Computed values

* α-alumina in No. 167, point defect Se_{O}, net magnetization 0 μB (q = +4), 1 μB (q = +3): HISS (remark: it has rearranged away from the named sites; one charge is never the lowest (negative U); an unsure charge correction; such values missed their lab check) emission bandwidth at 0 K for electron capture by a center of charge +4 0.70 eV, PL FWHM (0 K, hole capture, initial charge +3) 0.78 eV
* reactant complex of the gas-phase protolysis WH2Cp2 + HI → WH2CpI + CpH, singlet state: PBE0-D3(BJ)//ωB97X-D3(BJ) (remark: not checked against measurements) enthalpy at 298 K with respect to the infinitely separated reactants -39.3 kJ mol⁻¹
* surface reaction SiH3* → SiH2* + H* on the Si-terminated IrSi(011) surface (axes b < a < c): optB88-vdW//rev-vdW-DF2 (remark: the same calculation in rev-vdW-DF2 missed its lab check; the saddle is mainly another motion than the bond's breaking; further bonds break past the saddle) barrier height from the adsorbed reactant to the transition state 0.52 eV
* cubic boron arsenide in No. 216, fully relaxed (111)[11-2] shear deformation: r²SCAN true shear stress at a shear strain of 21% 17.3 GPa, true shear stress at a shear strain of 24.5% 18.4 GPa, true shear stress at a shear strain of 28% 19.4 GPa, true shear stress at a shear strain of 31.5% 20.0 GPa, true shear stress at a shear strain of 35% 20.6 GPa, true shear stress at a shear strain of 38.5% 20.8 GPa